Simulation summary

HSE06 gives CsNa2BN2 in No. 139 a formation energy per atom of -0.51 eV atom⁻¹.

LAK predicts that SrTaPt in No. 129 has a formation energy per atom of -0.52 eV atom⁻¹.

r²SCAN gives La6Tl3In in Pmm2 a formation energy per atom of -0.48 eV atom⁻¹.

PBEsol predicts that Ba3Sc2Cu2O5Se2 in I4/mmm has a formation energy per atom of -2.45 eV atom⁻¹.